Simulation summary

We ran MACE-MPA-0 (machine-learned potential) on L12 trinickel aluminide (+0.8% equibiaxial strain in (001)) and found that its average volume per atom is 11 Å^3/atom.
When hexagonal Ti2CuPtGa2 [No. 187] is calculated with r2SCAN, the density ρ is 9.215 g/cm³, the average nearest-neighbor distance ⟨dNN⟩ is 2.581 Å, the a-axis length is 4.299 Å, the c-axis lattice parameter is 5.559 Å and the average of the 11 shortest interatomic distances from the Cu site is 2.734 Å.
We ran GAM on double perovskite Ba2ScSbO6 and found that its formation enthalpy is -2.4 eV per atom.
When hexagonal BaCu [No. 194] is calculated with optB88-vdW, the average volume per atom is 34 Å^3/atom.
When orthorhombic FrLiZnTeSe [No. 20] is calculated with r2SCAN, the lowest optical phonon frequency at Γ (imaginary shown as negative) is 36.47 cm^-1, the average ε∞ is 5.164 and the isotropically averaged refractive index n(λ → ∞) is 2.272.
When tetragonal VGeAs [No. 107] is calculated with r2SCAN+SOC (remark: doubtful: it includes the strain energy of another functional's geometry), the formation enthalpy is -0.2 eV per atom.
When tetragonal strontium carbide (+0.5% equibiaxial strain in (100)) is calculated with PBEsol, the theoretical Eg (direct) is 2.268 eV.
When Rb2CdZnSb2 [P-6m2] is calculated with PET-MAD-S 1.6+D3(BJ) (machine-learned potential), the C44 is 14.30 GPa, the Poisson's ratio (Voigt–Reuss–Hill average) is 0.216, the speed of sound (longitudinal, polycrystalline) is 3.309 km/s, the vt (polycrystal) is 1.991 km/s and the Debye temperature (elastic) is 201.7 K.
We ran HSE06+BSE on cubic Cs2RuZnC6N6 [No. 225] and found that its Eb (lowest direct exciton) is 1.728 eV, its energy of the first bright exciton is 4.652 eV and its n_BSE(589 nm) is 1.852.
We ran PBEsol on rhombohedral In5Ga2P3Sb4 [No. 160] and found that its bulk modulus B0 is 51 GPa.
When cubic MgHg3Te4 [No. 215] is calculated with PET-MAD-S 1.6+D3(BJ) (machine-learned potential), the lowest optical phonon frequency at Γ (imaginary shown as negative) is 22.62 cm^-1.
When tetragonal NbRh3Ga2 [No. 123] is calculated with LDA, the electronic DOS in a window of about ±0.2 eV centered on the Fermi energy is 0.347 states/eV per atom.
When tetragonal Nb3Ru4Ag [No. 139] is calculated with WC, the electronic DOS in a window of about ±0.2 eV centered on the Fermi energy is 0.403 states/eV per atom.
We ran PET-OMat-S (machine-learned potential) on tetragonal MgCd4Te5 [No. 119] (-3% equibiaxial strain in (001)) and found that its E_strain is 7.635 meV atom⁻¹ and its average of the two in-plane principal stresses (tension taken as positive) is -1.169 GPa.
When orthorhombic Ti2TaGe6 [No. 21] is calculated with PET-MAD-S 1.6 (machine-learned potential), the modulus of rigidity (Hill average) is 86.73 GPa, the isotropic Young's modulus in the Voigt–Reuss–Hill (VRH) scheme is 208.8 GPa, the Poisson's ratio (Voigt–Reuss–Hill average) is 0.204, the speed of sound (longitudinal, polycrystalline) is 5.295 km/s, the vt (polycrystal) is 3.229 km/s and the Debye temperature (elastic) is 423.1 K.
We ran HSE06 on WTa2Mo6 [P-31m] and found that its formation enthalpy is -0.1 eV per atom.
When orthorhombic CsVS3 [No. 20] is calculated with PBEsol (remark: without LO-TO splitting), the maximum zone-center phonon frequency (no LO-TO splitting) is 477 cm^-1.
We ran PET-OMAD-S (machine-learned potential) on cubic CaCuAgIn [No. 216] and found that its formation enthalpy is -0.2 eV per atom.
We ran LDA on AuCd-type MoPt (shear strain of +1.2% between the [010] and [001] directions) and found that its electronic DOS in a window of about ±0.2 eV centered on the Fermi energy is 0.731 states/eV per atom, its average vF is 3.801 10⁵ m/s, its E_strain is 0.945 meV atom⁻¹ and its σ_shear is 1.746 GPa.
We ran r2SCAN on trigonal RbZnBiF6 [No. 149] and found that its conduction-band effective mass is 1.10 m_e.
When orthorhombic Hf2Mo [No. 63] is calculated with vdW-DF3-opt2, the electronic DOS in a window of about ±0.2 eV centered on the Fermi energy is 1.115 states/eV per atom.
We ran PET-OMat-S (machine-learned potential) on tetragonal Y3HfCu2 [No. 123] and found that its modulus of rigidity (Hill average) is 33.22 GPa, its isotropic Young's modulus in the Voigt–Reuss–Hill (VRH) scheme is 85.54 GPa, its C11 is 104.8 GPa, its C12 is 45.58 GPa, its C13 is 50.57 GPa and its C33 is 100.5 GPa.
We ran OFR2 on CuAlSi2O6 [R32] (remark: doubtful) and found that its harmonic average of the effective mass of holes over crystal directions is 2.969 m_e.
We ran GAM on orthorhombic Mg6ZrSn [No. 38] and found that its formation enthalpy is 0.0 eV per atom.